Simulation summary

Q: What does r²SCAN give for W2FeGe6 (tungsten iron germanide) [Immm]?
A: The formation energy is 0.22 eV/atom.

Task: estimate the r²SCAN+U, scaled to measurement result for CaAlSiO4F [C2/c].
Answer: energy of Mn²⁺'s emission from r2SCAN+U 1.97 eV

Q: What does r²SCAN give for a (0 1 0)-oriented surface of Ca2PbY2O4(BO3)2 [P2_1/c]?
A: The ionization potential is 5.18 eV.

Task: estimate the r²SCAN result for a V(Fe)^{0} center in Fe2Pt4Si (iron platinum silicide) [P4/mmm] (Fe-rich limit).
Answer: formation energy 1.30 eV

Q: What does r²SCAN+U give for a (1 1 4)-oriented surface of CuCoO2 (copper cobalt oxide) [P4_2/mmc]?
A: The surface energy is 1.14 J/m2.

Q: What does r²SCAN give for Ti3Pt2C2 [P2/m]?
A: The magnetic moment is 0.00 μB/atom.

Q: What does r²SCAN give for LaSb3O9 [P2_1/m]?
A: The formation energy is -1.97 eV/atom.

Task: estimate the r²SCAN result for the (111) surface of AgCO3 [Cmcm] (remark: perhaps lowered by a distortion).
Answer: surface energy 0.28 J/m2